Computed values

Task: estimate the r2SCAN+SOC result for the (110) surface of Ti5Ru4Ga [P4/mmm] (8.7 Å film).
Answer: density of states within about 0.2 eV of the Fermi energy 0.691 states/eV per atom

Q: What does DFT-HSE06 give for the (0 0 1) face of Au5 In2 [C2/c] (film 3.8 angstroms in thickness)?
A: The density of states within about 0.2 eV of the Fermi energy is 0.211 states/eV per atom.

Q: What does HSEsol give for the (1 1 0) face of Ag1 In1 La4 [P4/mmm] (film 8.3 angstroms in thickness)?
A: The density of states within about 0.2 eV of the Fermi energy is 1.015 states/eV per atom.

Q: What does PBEsol+D3(BJ) give for the (1 0 0) face of Ba1 In3 Zn1 [I4mm] (film 9.4 angstroms in thickness)?
A: The density of states within about 0.2 eV of the Fermi energy is 0.653 states/eV per atom.

Q: What does MS0 give for the (0 0 1) face of B4 Ir4 La1 [P4<sub>2</sub>/n] (film 4.0 angstroms in thickness)?
A: The density of states within about 0.2 eV of the Fermi energy is 0.394 states/eV per atom.

Task: estimate the r2SCAN+SOC result for the (1 0 1) face of Ba1 In3 Sr2 [P4/mmm] (film 7.7 angstroms in thickness).
Answer: density of states within about 0.2 eV of the Fermi energy 0.562 states/eV per atom

Task: estimate the DFT (LDA) result for the (1 1 0) face of Mg2 Nb1 Pd3 [P4/mmm] (film 10.3 angstroms in thickness) (remark: doubtful).
Answer: density of states within about 0.2 eV of the Fermi energy 0.512 states/eV per atom

Task: estimate the DFT (LDA) result for the (1 0 0) face of La1 P1 Pd2 Sb1 [P4/nmm] (film 4.5 angstroms in thickness).
Answer: density of states within about 0.2 eV of the Fermi energy 0.557 states/eV per atom

Q: What does DFT-PBEsol give for the (11-20) surface of CaYTeSe [R3m] (6.3 Å film)?
A: The density of states within about 0.2 eV of the Fermi energy is 0.535 states/eV per atom.

Q: What does DFT-HSE06 give for the (100) surface of Fe2TlSe2 [I4/mmm] (7.2 Å film)?
A: The density of states within about 0.2 eV of the Fermi energy is 0.198 states/eV per atom, the electron spin polarization in an energy window around E<sub>F</sub> is -99.58 % and the largest single-site spin moment (m<sub>max</sub>) is 3.269 Bohr magnetons.

Q: What does rMS-RPBEl give for the (0 1 0) face of Ta1 W3 [Immm] (film 6.7 angstroms in thickness) (remark: doubtful)?
A: The density of states within about 0.2 eV of the Fermi energy is 0.903 states/eV per atom.

Task: estimate the DFT-PBEsol result for the (1 0 0) face of Fe1 Rh2 Sn1 [I4/mmm] (film 8.2 angstroms in thickness).
Answer: density of states within about 0.2 eV of the Fermi energy 0.896 states/eV per atom and largest single-site spin moment (m<sub>max</sub>) 3.213 Bohr magnetons

Q: What does DFT-PBEsol give for a (11-20)-oriented film of Au1 Ni1 Sb1 Sn1 (roughly 10 angstroms thick, using the ordered phase's crystallographic axes, outermost tin atoms replaced by germanium)?
A: The density of states within about 0.2 eV of the Fermi energy is 0.539 states/eV per atom.

Q: What does DFT-r2SCAN give for the (10-10) face of Au1 Ca6 Sb2 [P-62m] (film 21.3 angstroms in thickness) (remark: doubtful: the k-mesh, or the interpolation on it, may be too coarse)?
A: The density of states within about 0.2 eV of the Fermi energy is 0.289 states/eV per atom.

Q: What does DFT-HSE06 give for the (1 0 1) face of Al4 Pd5 Ta1 [P4/mmm] (film 11.6 angstroms in thickness)?
A: The density of states within about 0.2 eV of the Fermi energy is 0.412 states/eV per atom.

Task: estimate the DFT-r2SCAN result for the (11-20) face of C3 Cr1 Mo1 W1 [P3m1] (film 4.3 angstroms in thickness).
Answer: density of states within about 0.2 eV of the Fermi energy 0.683 states/eV per atom

Q: What does DFT-PBEsol give for a (001)-oriented film of Cu3 Ni1 (approximately 13 Å in thickness, {10-10}-oriented in the parent hexagonal frame, silver in place of the outermost copper)?
A: The density of states within about 0.2 eV of the Fermi energy is 0.442 states/eV per atom.

Task: estimate the DFT-PBEsol result for the (1 0 0) face of Au3 Ba1 Ge1 [I4mm] (film 11.9 angstroms in thickness).
Answer: density of states within about 0.2 eV of the Fermi energy 0.419 states/eV per atom

Q: What does DFT (LDA) give for the (010) surface of Hf3Mo2Pd [Cmmm] (13.7 Å film)?
A: The density of states within about 0.2 eV of the Fermi energy is 1.026 states/eV per atom.

Q: What does DFT-r2SCAN give for the (10-10) face of B6 Cr1 Hf2 [P6/mmm] (film 18.4 angstroms in thickness)?
A: The density of states within about 0.2 eV of the Fermi energy is 0.277 states/eV per atom, the electron spin polarization in an energy window around E<sub>F</sub> is 15.39 % and the largest single-site spin moment (m<sub>max</sub>) is 2.415 Bohr magnetons.

Task: estimate the N12 result for the (10-10) face of Cu1 In2 Ni2 [P-3m1] (film 3.6 angstroms in thickness) (remark: doubtful).
Answer: density of states within about 0.2 eV of the Fermi energy 0.841 states/eV per atom

Task: estimate the DFT-r2SCAN result for the (0 1 0) face of As2 Pd3 [Ibam] (film 20.5 angstroms in thickness).
Answer: density of states within about 0.2 eV of the Fermi energy 0.349 states/eV per atom

Q: What does r2SCAN+rVV10 give for the (0 1 0) face of Al1 Co1 Cu2 [C2/m] (film 5.4 angstroms in thickness)?
A: The density of states within about 0.2 eV of the Fermi energy is 0.453 states/eV per atom and the largest single-site spin moment (m<sub>max</sub>) is 1.837 Bohr magnetons.

Q: What does SCAN+rVV10 give for Al2 As1 In3 N4 [R3m]?
A: The density of states within about 0.2 eV of the Fermi energy is 0.055 states/eV per atom.

Q: What does AM05 give for the (110) surface of Sr2Ca [I4/mmm] (11.6 Å film)?
A: The density of states within about 0.2 eV of the Fermi energy is 1.256 states/eV per atom.

Q: What does DFT-PBEsol give for Ca1 Ge3 V1 [P6<sub>3</sub>/mmc]?
A: The density of states within about 0.2 eV of the Fermi energy is 0.396 states/eV per atom, the isotropic shear modulus μ (Hill approximation) is 53.17 GPa, the E<sub>VRH</sub> is 134.2 GPa, the elastic stiffness c11 is 167.6 GPa, the elastic stiffness c12 is 79.64 GPa and the elastic stiffness c13 is 49.87 GPa.

Q: What does DFT-r2SCAN give for the (1 0 1) face of Ca1 Cu4 Zn2 [I4/mmm] (film 3.9 angstroms in thickness) (remark: doubtful: the k-mesh, or the interpolation on it, may be too coarse)?
A: The density of states within about 0.2 eV of the Fermi energy is 0.312 states/eV per atom.

Task: estimate the DFT (LDA) result for the (1 0 0) face of Co1 Si1 Y1 [P4/nmm] (film 5.9 angstroms in thickness).
Answer: density of states within about 0.2 eV of the Fermi energy 0.940 states/eV per atom

Task: estimate the BEEF-vdW result for the (1 0 0) face of Pd2 Zn2 Zr1 [P4/mbm] (film 11.0 angstroms in thickness).
Answer: density of states within about 0.2 eV of the Fermi energy 0.705 states/eV per atom

Task: estimate the DFT-PBEsol result for a (010)-oriented film of ordered InP<sub>0.4</sub>Sb<sub>0.6</sub> (roughly 9 angstroms thick, using the ordered phase's crystallographic axes).
Answer: density of states within about 0.2 eV of the Fermi energy 0.599 states/eV per atom

Q: What does HSEsol give for the (1 1 0) face of Co1 Y2 Zn1 [P4/mmm] (film 4.8 angstroms in thickness) (remark: doubtful)?
A: The density of states within about 0.2 eV of the Fermi energy is 0.594 states/eV per atom.

Task: estimate the DFT-HSE06 result for the (1 0 0) face of In3 Ni1 [P4<sub>2</sub>/mnm] (film 13.5 angstroms in thickness).
Answer: density of states within about 0.2 eV of the Fermi energy 0.407 states/eV per atom